1. Ag11 Sr3 (space group C2/m, #12): HSE12s DOS within ~0.4 eV of EF 0.307 states/eV per atom
2. ordered Cd2Sn2.5Ge0.5O8 (space group P-1, #2), neutral vacant O site (site 8 of 8), 26-atom supercell: GW (G₀W₀@r2SCAN) calculated maximum bandgap in the neighbourhood of the Fermi energy 2.203 eV, calculated energy separation between the highest filled and lowest empty states 2.203 eV
3. rock-salt indium nitride, neutral Co in an interstitial position, 32-atom supercell: N12 (remark: doubtful: the moment doesn't fit the electron count, so bands are partly filled on this k-mesh) net magnetic moment of the simulation cell (spin only) 1.2 μ_B, largest on-site spin moment 0.744 μ_B
4. Ni8P (space group I4/mmm): PBEsol isotropic aggregate VS 2.984 km s⁻¹, Debye characteristic temperature from elastic data 459.4 K
5. Al8 Au4 Ca1 (space group I4/mmm, #139): LDA calculated band-gap energy 0.00 eV
6. Ga3 Pt1 Sr1 (100) (space group I4mm, #107), 13.1 Å thick film: MS0 workfunction 3.76 eV
7. Co1 Hf1 Mn1 Nb1 (space group F-43m, #216): PBEsol E_f -0.19 eV/atom
8. Cu1 F6 Na1 Rb2 (space group Fm-3m, #225): PBEsol+U largest on-site spin moment 1.154 μ_B
9. ordered HfS1.25Te0.75 (space group Pm, #6), neutral vacant S site (site 1 of 5), 24-atom supercell: r2SCAN+D3(BJ) average outward movement of the atoms coordinating the defect site 0.029 Å, maximum host-atom displacement 0.058 Å
10. Sn2ZrF8 (space group C2/m): HSE06 (remark: doubtful) effective mass of electrons 1.03 m0
11. Nb1 O8 Sr3 Ta1 (space group R3m, #160): evGW0@r2SCAN median energy of optical transitions 10.43 eV
12. Hf2 Mg1 S4 (space group C2/m, #12): v2-sregTM DOS within ~0.2 eV of EF 0.391 states/eV per atom
13. WPt2 (space group Cmcm), (001) surface, 9.0 Å film: HSE06 calculated band-gap energy 0.00 eV
14. Fr1 H3 K2 (11-20) (space group P-3m1, #164), 8.3 Å thick film: HSE06 calculated band-gap energy 3.05 eV
15. MgIn2As2 (space group P63/mmc): r2SCAN lattice constant a 4.070 Å, unit-cell edge length c 17.32 Å, D_calc 5.396 g/cm^3, mean nearest-neighbor separation 2.724 Å, shortest interatomic distance 2.693 Å
16. B8 aluminum phosphide, neutral vacant P site, 48-atom supercell: r2SCAN average outward movement of the atoms coordinating the defect site 0.054 Å, maximum host-atom displacement 0.069 Å